First-principles data

monoclinic Au3In2Pd4(001) surface (space group C2/m), 8.3 Å film | WC | work function 4.93 eV
orthorhombic GeTaTe4 (space group Cmc21), nanosheet, 2 layers | MS-PBEl | work function 4.42 eV
trigonal MoTa3W2(11-20) surface (space group P3m1), 9.1 Å film | r²SCAN+SOC | work function 4.79 eV
rhombohedral SeSiY2(10-10) surface (space group R-3m), 4.7 Å film | r2SCAN | work function 3.49 eV
rhombohedral BaInRh2(11-20) surface (space group R-3m), 11.5 Å film | optB86b-vdW | work function 3.50 eV
tetragonal Ga2Mg4N(110) surface (space group I41/amd), 7.5 Å film | HSE12 | work function 3.65 eV
Ag2Pt3, (0001)-oriented film, about 12 Å thick, with Ni for the outermost Pt | r2SCAN | work function 4.98 eV
HfCoSi (space group Pnma), (001) surface, 3.5 Å film | r²SCAN+rVV10+SOC | work function 3.70 eV
monoclinic O8Ru3Sr2(110) surface (space group C2/m), 5.4 Å film | PBEsol+SOC | work function 3.57 eV
AgHfNb, (100)-oriented film, about 8 Å thick, with Li for the outermost Ag | HSE06 | work function 3.28 eV
tetragonal Hf2N5NbZr2(110) surface (space group I4mm), 6.7 Å film | PBEsol | work function 2.40 eV
cubic InTi3(111) surface (space group Pm-3m), 9.5 Å film | HSE03 | work function 4.34 eV
9R Li (space group R-3m), (0001) surface, 22.3 Å film | vdW-DF | work function 2.60 eV [expt.: Li (Im-3m): work function 3 eV]
CoNi2Zn (space group P4/mmm), (110) surface, 5.3 Å film | r2SCAN | work function 4.71 eV
tetragonal Ag3Zr2(100) surface (space group P4/nmm), 5.2 Å film | mBEEF | work function 3.74 eV
ScTi2Ga4 (space group I4/mmm), (101) surface, 4.2 Å film | r2SCAN | work function 4.40 eV